Calculated properties

fluorinated monoclinic HfO2(001), with 7.6 bridging F per nm², recoil ejection of F from the surface, T = 0 K, cell area A = 1.06 nm², outward recoil ⊥ surface, outermost F bound to 2 substrate Hf atoms | RPBE on r2SCAN geometries (remark: not checked against measurements) | energy required to fully detach neutral F without re-optimisation of any atomic positions: 6.78 eV
α-quartz SiO2(0001) with 9.7 geminal silanols per nm², then modified (added HCl: 0.7 per nm²), recoil ejection of HCl from the surface, kick along the outward normal to the group HCl as a whole, which has no covalent bonds to the surface and whose Cl is outermost, 1.44 nm² cell at 0 K | r2SCAN+rVV10 on r2SCAN geometries (remark: not checked against measurements) | energy to remove a neutral HCl fragment to infinity without any relaxation: 0.65 eV
H-passivated Si(100)-2×1 (one H on every dimer atom) after an uptake of 5.1 HCl/nm², recoil ejection of SiCl3 from the surface, SiCl₃ group with 1 Si–Si back-bond and its Si at 1.07 Å below the outermost atom, launched as a whole along the outward normal, 1.18 nm² surface cell, T = 0 K | PBEsol on r2SCAN geometries (remark: the same calculation in r2SCAN missed its lab check on differences between elements' cohesive energies) | energy to remove a neutral SiCl₃ fragment to infinity without any relaxation: 3.01 eV
Si0.5Ge0.5(100)-(2×1), with one H on each dimer atom, then modified (H replaced by Cl: 6.5 per nm²), recoil ejection of Cl from the surface, kick along the outward normal to the Cl atom, which has 1 Cl-Ge bond to the surface and is outermost, 1.22 nm² cell at 0 K | r2SCAN+rVV10 on r2SCAN geometries (remark: not checked against measurements) | energy required to fully detach neutral Cl without re-optimisation of any atomic positions: 3.67 eV
structurally rearranged model of a-Si₃N₄ with F and NH species, recoil ejection of SiF from the surface, outward momentum normal to the surface imparted to the entire SiF moiety, attached via 3 Si–N bonds with its Si lying 1.49 Å beneath the topmost atom, 1.16 nm² simulation cell, 0 K | RPBE on r2SCAN geometries (remark: not checked against measurements; a learned potential made the glass) | energy to remove a neutral SiF fragment to infinity without any relaxation: 11.02 eV
bare α-Al2O3(0001), recoil ejection of Al from the surface, kick 25° from the outward normal at a random open azimuth to the Al atom, which has 3 Al-O bonds to the surface and is outermost, 1.37 nm² cell at 0 K | PBEsol on r2SCAN geometries (remark: not checked against measurements) | energy required to fully detach neutral Al without re-optimisation of any atomic positions: 14.70 eV
initially clean TiN(100) surface with Cl added to a coverage of 11.2 × 10¹⁴ cm⁻², recoil ejection of Cl from the surface, outward normal impulse on an outermost chlorine atom bound to 1 surface titanium atom, 0.71 nm² simulation cell at 0 K | RPBE on r2SCAN geometries (remark: not checked against measurements) | energy required to fully detach neutral Cl without re-optimisation of any atomic positions: 3.11 eV
initially bare Cu(100), then modified (added Cl: 1.0 per nm²), recoil ejection of Cl from the surface, kick along the outward normal to the Cl atom, which has 4 Cl-Cu bonds to the surface and is outermost, 1.01 nm² cell at 0 K | r2SCAN meta-GGA (remark: this method missed its lab check on differences between elements' cohesive energies) | energy required to fully detach neutral Cl without re-optimisation of any atomic positions: 3.60 eV
initially bare W(110), then modified (added O: 4.7 per nm²), recoil ejection of O from the surface, kick along the outward normal to the O atom, which has 3 O-W bonds to the surface and lies 0.01 Å below the highest atom, 0.85 nm² cell at 0 K | r2SCAN meta-GGA (remark: this method missed its lab check on differences between elements' cohesive energies) | energy required to fully detach neutral O without re-optimisation of any atomic positions: 7.44 eV